CsLiNpTe3 (Cmcm) by r²SCAN+rVV10 -> hole mass (along b) 1.8 m_e, hole mass (along a) 2.3 m_e, hole mass (along c) 2.6 m_e
tetragonal Pd$_5$AuGe (No. 123) by DFT (r2SCAN) -> plasma frequency 5.40 eV, rms Fermi velocity 7.15 ×10⁵ m/s, resistivity times mean free path 12.7 ×10⁻¹⁶ Ω m², lowest plasma frequency 4.79 eV, highest plasma frequency 5.68 eV, resistivity times mean free path along best axis 11.7 ×10⁻¹⁶ Ω m²
hexagonal YPtSn (No. 189) by DFT (r2SCAN) -> bulk modulus 119 GPa
Hg3SnS2F6 (P-3m1) by r²SCAN shifted to the HSE06 gap -> refractive index at long wavelengths 1.91, electronic permittivity 3.65, refractive index at 589 nm 1.96, birefringence at long wavelengths 0.131, birefringence at 589 nm 0.145, Abbe number 26
CrZrSnO6 (P42nm) by r²SCAN+U -> volume 11.5 Å³/atom
hexagonal EuZn$_5$ (No. 191) by DFT (r2SCAN) -> formation energy -0.29 eV/atom
monoclinic potassium nitrite (KNO$_2$) (No. 14) by DFT (r2SCAN) -> shear modulus 5.9 GPa, Young's modulus 15.5 GPa, Poisson ratio 0.32, density 2.01 g/cm³, hydrostatic bulk modulus 11.1 GPa, universal anisotropy index 4.8 [measured: KNO2 (phase not stated): density 1915 kg/m³ (298 K)]
InNbO4 (Pnc2) by GW (G₀W₀@r²SCAN) -> theoretical band gap 5.20 eV